DFT results

| crystal | functional | remark | result |
|---|---|---|---|
| beryllium oxide (0001)A (P6_3mc)/BaMg2Sb2(0001) (P-3m1), fit 2 | r²SCAN+rVV10 | - | W_sep 1.25 J/m²; shortest interatomic distance across the interface 1.98 angstrom; interface dipole barrier -1.29 eV |
| tellurium trioxide (11-20) (R-3c)/MgPdF6(11-20) (R-3), fit 4 | r²SCAN+rVV10 | - | W_sep 1.35 J/m²; shortest interatomic distance across the interface 1.96 angstrom; interface dipole barrier -0.611 eV |
| I4/mmm Pt2Si(101) on P-3m1 HfS2(0001) | r²SCAN+rVV10 | this method failed a lab check: work of separation | W_sep 0.592 J/m² |
| hafnium(0001) (P6_3/mmc)/potassium lanthanum sulfide (0001) (R-3m) | r²SCAN+rVV10 | this method failed a lab check: work of separation | W_sep 0.237 J/m² |
| lead(111)/Al-ended Ti2AlC(0001) (211 MAX type) stack | r²SCAN+rVV10 | - | W_sep 1.19 J/m²; min(W_sep, 2γ_metal) 0.931 J/m²; contact angle 0 °; separation between the metal and substrate slabs 2.67 angstrom |
| aluminum(111) (Fm-3m)/thallium(0001) (P6_3/mmc) | r²SCAN+rVV10 | - | W_sep 1.12 J/m²; shortest interatomic distance across the interface 2.91 angstrom; ΔΦ (Al relative to Tl) 0.415 eV |
| iridium(111)/Ti-ended calcium titanate (010) (orthorhombic perovskite type) stack | r²SCAN+rVV10 | this method failed a lab check: a work of adhesion's change between two substrates | W_sep 1.49 J/m²; min(W_sep, 2γ_metal) 1.49 J/m²; contact angle 119 ° |
| Ba2ZrO4(001) (I4/mmm)/bismuth selenide (0001) (R-3m) | r²SCAN+rVV10 | - | W_sep 0.337 J/m²; shortest interatomic distance across the interface 3.07 angstrom; interface dipole barrier -0.943 eV |
| Ti6O(10-10) (P-31c)/copper dialuminide (101) (I4/mcm) | r²SCAN+rVV10 | - | W_sep 3.61 J/m²; shortest interatomic distance across the interface 2.46 angstrom; ΔΦ (Ti6O relative to CuAl2) -1.44 eV |
| vanadium nitride (100) (Fm-3m)/yttrium orthoaluminate (001) (Pnma), fit 2 | r²SCAN+rVV10 | this method failed a lab check: work of separation | W_sep 1.70 J/m² |
| molybdenum dioxide (100) (P4_2/mnm)/Cu2MgSiS4(010) (Pmn2_1) | r²SCAN+rVV10 | this method failed a lab check: work of separation | W_sep 0.438 J/m² |
| RuAl2(001) (Fddd)/barium hexafluorogermanate (11-20) (R-3m) | r²SCAN+rVV10 | - | W_sep 0.410 J/m²; shortest interatomic distance across the interface 2.39 angstrom; interface dipole barrier 0.467 eV |
| Cmc21 MoP2(010) on P63/mmc Ru(10-11), fit 3 | r²SCAN+rVV10 | - | W_sep 3.87 J/m²; shortest interatomic distance across the interface 2.23 angstrom; ΔΦ (MoP2 relative to Ru) -0.0561 eV |
| lanthanum aluminate (10-14) (R-3c)/lanthanum disilicate (011) (P2_1/c) | r²SCAN+rVV10 | - | W_sep 1.08 J/m²; shortest interatomic distance across the interface 2.28 angstrom; interface dipole barrier 1.99 eV |
| Pm-3m RuAl(100) on Pnma Sb2Se3(100) | r²SCAN+rVV10 | this method failed a lab check: work of separation | W_sep 3.46 J/m² |
| silver subfluoride (01-11) (P-3m1)/calcium oxide (100) (Fm-3m) | r²SCAN+rVV10 | this method failed a lab check: work of separation | W_sep 0.924 J/m² |
| praseodymium(III) oxide (0001) (P-3m1)/AgCd2GaS4(010) (Pmn2_1) | r²SCAN+rVV10 | - | W_sep 1.04 J/m²; shortest interatomic distance across the interface 2.22 angstrom; interface dipole barrier -1.20 eV |
| Ti5Se4(100) (I4/m)/Nb5Se4(100) (I4/m), fit 3 | r²SCAN+rVV10 | - | W_sep 2.12 J/m²; shortest interatomic distance across the interface 2.53 angstrom; ΔΦ (Ti5Se4 relative to Nb5Se4) -0.624 eV |
| MgCu2(110) (Fd-3m)/SrBiO3(010) (P2_1/c) | r²SCAN+rVV10 | this method failed a lab check: work of separation | W_sep 2.84 J/m² |
| Fm-3m DyH2(111) on Pm-3n Nb3Ge(111) | r²SCAN+rVV10 | - | W_sep 2.49 J/m²; shortest interatomic distance across the interface 1.99 angstrom; ΔΦ (DyH2 relative to Nb3Ge) -0.991 eV |
| aluminum nitride (10-10) (P6_3mc)/magnesium fluoride (110) (P4_2/mnm) | r²SCAN+rVV10 | - | W_sep 1.60 J/m²; shortest interatomic distance across the interface 1.79 angstrom; interface dipole barrier -0.446 eV |
| cadmium telluride (110) (F-43m)/tin dioxide (100) (P4_2/mnm) | r²SCAN+rVV10 | - | W_sep 0.709 J/m²; shortest interatomic distance across the interface 2.24 angstrom; interface dipole barrier -1.25 eV |
| CdZnTe2(100) (P-4m2) [zincblende (110)]/aluminum niobate (001) (C2/m) | r²SCAN+rVV10 | - | W_sep 0.230 J/m²; shortest interatomic distance across the interface 2.37 angstrom; interface dipole barrier 0.465 eV |
| sodium(110) (Im-3m)/MgCu2(110) (Fd-3m), fit 2 | r²SCAN+rVV10 | - | W_sep 1.24 J/m²; shortest interatomic distance across the interface 2.78 angstrom; ΔΦ (Na relative to MgCu2) -1.23 eV |
| P-3m1 La2O3(0001) on F-43m ZnS(111)A | r²SCAN+rVV10 | - | W_sep 1.08 J/m²; shortest interatomic distance across the interface 2.07 angstrom; interface dipole barrier -0.987 eV |
| lead titanate (110) (Pm-3m)/NaInSe2(10-14) (R-3m) | r²SCAN+rVV10 | - | W_sep 0.776 J/m²; shortest interatomic distance across the interface 2.22 angstrom; interface dipole barrier -0.329 eV |
| barium triselenide (100) (P-42_1m)/cadmium sulfide (11-20) (P6_3mc), fit 3 | r²SCAN+rVV10 | - | W_sep 0.514 J/m²; shortest interatomic distance across the interface 2.76 angstrom; interface dipole barrier -0.319 eV |
| iron(110)/molybdenum monocarbide (10−10) (tungsten carbide type) stack | r²SCAN+rVV10 | - | W_sep 5.69 J/m²; min(W_sep, 2γ_metal) 5.68 J/m²; contact angle 0 °; separation between the metal and substrate slabs 1.60 angstrom |
| gallium nitride (0001)B (P6_3mc)/strontium hydride (001) (Pnma), fit 2 | r²SCAN+rVV10 | - | W_sep 1.95 J/m²; shortest interatomic distance across the interface 1.64 angstrom; interface dipole barrier 2.81 eV |
| copper cadmium germanium selenide (001) (I-42m)/hafnium oxide (001) (P4_2/nmc) | r²SCAN+rVV10 | - | W_sep 0.363 J/m²; shortest interatomic distance across the interface 2.09 angstrom; interface dipole barrier 0.513 eV |
| molybdenum(110)/Sr-ended strontium hafnate (010) (orthorhombic perovskite type) stack | r²SCAN+rVV10 | this method failed a lab check: a work of adhesion's change between two substrates | W_sep 1.12 J/m²; min(W_sep, 2γ_metal) 1.12 J/m²; contact angle 132 ° |
| Sr3SiO(100) (Pnma)/yttrium nitride (100) (Fm-3m) | r²SCAN+rVV10 | - | W_sep 0.542 J/m²; shortest interatomic distance across the interface 2.73 angstrom; interface dipole barrier -0.583 eV |